DFT results

HfO2 (amorphous) between the (0001) faces of two ruthenium electrodes, mean line of the regular Hf atoms 3 to 5.5 Å from the metal in the amorphous HfO2 in a stack by PBEsol on r2SCAN geometries (remark: one small model of the interface; the stack has a lower, rebuilt form; the frozen core made Hf's shifts 21% too large in test molecules) => standard deviation over atoms of the initial-state Hf 4f shift 0.29 eV